First-principles data

Calculations on trigonal BaSiTeO₆ (P312, trigonal) with DFT-HSE06 yield a computed band gap of 5.44 eV.

Calculations on tetragonal Ba₂GdCu₃O₆ (P4/mmm, tetragonal) (temperature: 300) with DFT-HSE06 yield a share of the heat-carrying phonons' scattering that is by four-phonon collisions at 300 K by the Boltzmann equation in HSE06 of 9.9 % and a free path beyond which half of the heat is carried at 300 K by the Boltzmann equation in HSE06 of 13.1 nm.

With r2SCAN+rVV10, we obtain for monoclinic Hf₃ZrN (Cm, monoclinic) a shear modulus of 72 GPa and a Young's modulus of 185 GPa.

With Boltzmann equation in r2SCAN+U, we obtain for Ni2TiO4 (Fd-3m) (temperature: 300) (remark: without scattering by spins) a mean lattice thermal conductivity in r2SCAN+U at 300 K of 24.31 W/(m K), a lattice thermal conductivity in its worst direction at 300 K by the Boltzmann equation in r2SCAN+U of 24.31 W/(m K) and a ratio of the best direction's lattice thermal conductivity to the worst's at 300 K by the Boltzmann equation in r2SCAN+U of 1.00.

With DFT-r2SCAN, we obtain for NbSe5 (Cmcm) a width of the hyperbolic range of photon energy of 0.06 eV, a chroma C* of 8, a lightness L* of 67, a redness a* of 1, a yellowness b* of 8 and a least plasma energy over polarisations of 0.78 eV.

With r2SCAN+rVV10, we obtain for KCd2Br5 (P21/m) a computed least direct gap of 3.21 eV.

Calculations on LiNbO3-type magnesium metastannate with r2SCAN+rVV10 yield a shear modulus of 100 GPa and a Young's modulus of 252 GPa.

Calculations on orthorhombic indium orthovanadate with DFT-r2SCAN yield a bulk modulus of 88 GPa. In the lab, it shows a bulk modulus of 69 GPa (CrVO4-type).

With strained cells' levels (r2SCAN, without spin-orbit coupling), we obtain for MgCd2ZnTe4 (I-4) an electrons' deformation potential of 5.1 eV.

With r2SCAN+rVV10, we obtain for O1-lithium titanium disulfide a spin polarisation of the current, negative for the minority spin of 33 %, a root-mean-square Fermi velocity of 3.44 10⁵ m/s, a lowest plasma frequency of any direction of 1.26 eV, a resistivity times mean free path of 27.6 10⁻¹⁶ Ω m², a resistivity times mean free path, along the best axis of 20.2 10⁻¹⁶ Ω m² and a resistivity times mean free path, along the worst axis of 100.7 10⁻¹⁶ Ω m².

With DFT-r2SCAN, we obtain for monoclinic As₄Se₅ (P2₁, monoclinic) a bulk modulus of 6 GPa.

With the Boltzmann equation for a metal (r2SCAN, scaled by Ziman's formula, with PBEsol's spin-orbit correction), we obtain for HfSb (P213) a phonon-limited resistivity at 77 K by Ziman's formula of 4.20 μΩ cm.

Calculations on tetragonal CuZn₂AlTe₄ (I4̄2m, tetragonal) with DFT-r2SCAN yield a density of 5.43 g/cm³, an energy above competing phases of 0 meV/atom and a cohesive energy of 2.93 eV/atom.

With DFT-HSE06, we obtain for rhombohedral Al₆C₃N₂ (R3̄m, rhombohedral) a formation energy of -0.56 eV per atom.

With AMSET without the carriers' screening of phonons (r2SCAN's bands fitted to HSE06's, with spin-orbit coupling), we obtain for Sr3In2P4 (Pnnm) (temperature: 600, bands: hse06, carriers: electrons, doping: 19) a mobility of electrons at 600 K by AMSET of 55 cm²/(V s), a mobility of electrons at 600 K by AMSET along the second-best axis of 45 cm²/(V s), a share of polar phonons in the pure crystal's scattering of electrons at 600 K of 98 %, a rate at which polar phonons scatter electrons in the pure crystal at 600 K of 113.4 per ps, a mobility with 10¹⁹ electrons per cm³ at 600 K by AMSET of 41 cm²/(V s) and a conductivity with 10¹⁹ electrons per cm³ at 600 K by AMSET of 65 S/cm.

With DFT-r2SCAN, we obtain for orthorhombic GaAl₂N₃ (Cmc2₁, orthorhombic) (temperature: 300) a lattice thermal conductivity along c at 300 K by the Boltzmann equation in r2SCAN of 113.31 W/(m K) and a rise in the lattice thermal conductivity in r2SCAN at 300 K with one isotope of each element of 3.63 %.